Calculated properties

compound & symmetry & case & method & calculated bandgap [eV] \\
\hline
Na3SbSeS3 & R3m & (0001)-plane biaxial strain: -2.25%, cell clamped out of plane & HSE06@PBE & 2.78 \\
full-Heusler AlFe2Ta & - & - & r2SCAN+rVV10 & 0.73 \\